gaseous Cr(C8H11)2 (C8H11 has SMILES CC1(C)C=C[CH-]C=C1), from the crystal with space group P212121, 4 formula units per primitive cell by r2SCAN on an unrelaxed geometry taken from a crystal → energy gap E(S = 0) − E(S = 1) 130 kJ/mol, energy gap E(S = 2) − E(S = 1) 219 kJ/mol